Calculated properties

According to r2SCAN+rVV10, Sn5Se8 (R-3m) has a bulk modulus of 35 GPa.
According to r²SCAN, the (0001) CrFe2 surface (P-3m1) has an E_surf of 2.46 J/m².